First-principles data

YMg2GeN (P4/mmm)
functional: r2SCAN meta-GGA
mean Bader charge on yttrium atoms: 1.72 e
mean Bader charge on magnesium atoms: 1.62 e
mean Bader charge on germanium atoms: -2.56 e
mean Bader charge on nitrogen atoms: -2.41 e

titanium tantalum carbide TiTa5C4 (C2/m)
functional: r2SCAN meta-GGA
mean Bader charge on titanium atoms: 1.76 e
mean Bader charge on tantalum atoms: 1.24 e
mean Bader charge on carbon atoms: -1.99 e

K6Pd3Br4Cl8 (Amm2)
functional: r2SCAN+rVV10
mean Bader charge on potassium atoms: 0.86 e
mean Bader charge on palladium atoms: 0.57 e
mean Bader charge on bromine atoms: -0.51 e
mean Bader charge on chlorine atoms: -0.60 e

SrCaRhZn (R3m)
functional: r2SCAN+rVV10
mean Bader charge on strontium atoms: 1.10 e
mean Bader charge on calcium atoms: 0.96 e
mean Bader charge on rhodium atoms: -1.69 e
mean Bader charge on zinc atoms: -0.37 e

intermetallic NbMnCoRu (F-43m)
functional: r2SCAN meta-GGA
mean Bader charge on niobium atoms: 1.17 e
mean Bader charge on manganese atoms: 0.54 e
mean Bader charge on cobalt atoms: -0.50 e
mean Bader charge on ruthenium atoms: -1.21 e

CuSO3 (C2/m)
functional: r2SCAN+rVV10
mean Bader charge on copper atoms: 1.19 e
mean Bader charge on sulfur atoms: 2.65 e
mean Bader charge on oxygen atoms: -1.28 e

Ni6GaAl (P4/mmm)
functional: r2SCAN meta-GGA
mean Bader charge on nickel atoms: -0.42 e
mean Bader charge on gallium atoms: 0.46 e
mean Bader charge on aluminum atoms: 2.06 e

TiOsSi (Ima2)
functional: r2SCAN meta-GGA
mean Bader charge on titanium atoms: 1.49 e
mean Bader charge on osmium atoms: -1.39 e
mean Bader charge on silicon atoms: -0.10 e